At the PBEsol+SOC level, ThCr2Si2-type Co2SmSi2 (101) (film 3.6 angstroms in thickness) shows a density of states N(E) averaged over approximately EF ± 0.2 eV of 2.328 states/eV per atom, a maximum site-projected spin moment of 5.406 μ_B and a largest orbital moment magnitude on any atom of 1.913 μ_B.
According to r2SCAN+SOC, MoNb2Ti (110) (Fm-3m) (film 11.3 angstroms in thickness) (remark: doubtful) has a density of states N(E) averaged over approximately EF ± 0.2 eV of 1.413 states/eV per atom.
At the GGA-PBEsol level, NiCoAs (F-43m) shows a density of states N(E) averaged over approximately EF ± 0.2 eV of 0.781 states/eV per atom, a mean magnitude of the group velocity on the Fermi surface of 3.146 10⁵ m/s, an isotropic shear modulus μ (Hill approximation) of 42.57 GPa, an isotropic Young's modulus in the Voigt–Reuss–Hill (VRH) scheme of 118.8 GPa, an elastic constant C11 of 212.9 GPa and an elastic constant C12 of 178.6 GPa.
At the HISS level, AuMoTi2 (110) (Fm-3m) (film 8.9 angstroms in thickness) shows a density of states N(E) averaged over approximately EF ± 0.2 eV of 0.471 states/eV per atom.
At the HSEsol level, PtCoFe (110) (I4mm) (film 3.8 angstroms in thickness) (remark: doubtful: the cells may be in different spin or electronic states, so their differences needn't come from the stated change) shows a density of states N(E) averaged over approximately EF ± 0.2 eV of 0.347 states/eV per atom, a DOS spin polarization near EF of -18.50 % and a maximum site-projected spin moment of 3.593 μ_B.
According to GGA-PBEsol, the (100) surface of Co2Pt (Pnma) (5.1 Å film) has a density of states N(E) averaged over approximately EF ± 0.2 eV of 1.076 states/eV per atom, a DOS spin polarization near EF of -58.78 % and a maximum site-projected spin moment of 1.985 μ_B.
At the r²SCAN level, Zr3NO (R-3) shows a density of states N(E) averaged over approximately EF ± 0.2 eV of 0.461 states/eV per atom.
According to LDA, GaInAsSb (110) (P4mm) (film 8.1 angstroms in thickness) has a density of states N(E) averaged over approximately EF ± 0.2 eV of 0.194 states/eV per atom.